LiHg2AlSe4 (I-4) | GGA-PBEsol | C13: 36.96 GPa | C33: 57.39 GPa | C44: 20.06 GPa | Hill-averaged Poisson ratio: 0.341 | v$_{L}$ (polycrystal): 3.258 km s⁻¹ | transverse acoustic velocity v$_{T}$ in polycrystalline form: 1.599 km s⁻¹
Mg2CdHgTe4 (I-4) | GGA-PBEsol | C13: 33.56 GPa | C33: 49.45 GPa | C44: 17.80 GPa | Hill-averaged Poisson ratio: 0.352 | v$_{L}$ (polycrystal): 3.215 km s⁻¹ | transverse acoustic velocity v$_{T}$ in polycrystalline form: 1.534 km s⁻¹
SrLaNO (R3m) | GGA-PBEsol | C13: 63.49 GPa | C33: 170.7 GPa | C44: 46.67 GPa | Hill-averaged Poisson ratio: 0.287 | v$_{L}$ (polycrystal): 5.413 km s⁻¹ | transverse acoustic velocity v$_{T}$ in polycrystalline form: 2.960 km s⁻¹
Mg$_{2}$Cd$_{4}$ZnSe$_{7}$ (R3m) | GGA-PBEsol | C13: 36.16 GPa | C33: 84.69 GPa | C44: 13.82 GPa | Hill-averaged Poisson ratio: 0.358 | v$_{L}$ (polycrystal): 3.842 km s⁻¹ | transverse acoustic velocity v$_{T}$ in polycrystalline form: 1.806 km s⁻¹
SrPbHg$_{2}$O$_{2}$S$_{2}$ (P3m1) | rVV10 | C13: 45.66 GPa | C33: 82.25 GPa | C44: 10.18 GPa | Hill-averaged Poisson ratio: 0.383
HfZrMoNi (P4mm) | GGA-PBEsol | C13: 105.2 GPa | C33: 242.8 GPa | C44: 48.10 GPa | Hill-averaged Poisson ratio: 0.347 | v$_{L}$ (polycrystal): 4.695 km s⁻¹ | transverse acoustic velocity v$_{T}$ in polycrystalline form: 2.275 km s⁻¹
Bi$_{2}$STeCl$_{2}$ (P3m1) | rVV10 | C13: 17.55 GPa | C33: 28.43 GPa | C44: 11.40 GPa | Hill-averaged Poisson ratio: 0.291
Hf$_{2}$O (P$\bar{3}$m1) | r²SCAN | C13: 123.5 GPa | C33: 326.1 GPa | C44: 124.4 GPa | Hill-averaged Poisson ratio: 0.252 | v$_{L}$ (polycrystal): 5.037 km s⁻¹ | transverse acoustic velocity v$_{T}$ in polycrystalline form: 2.901 km s⁻¹